First-principles data

According to PBE0@PBE, orthorhombic HfSnO4 (hafnium tin oxide) in Cmmm has a calculated maximum bandgap in the neighbourhood of the Fermi energy of 4.633 eV and a calculated energy gap between occupied and unoccupied states of 4.633 eV.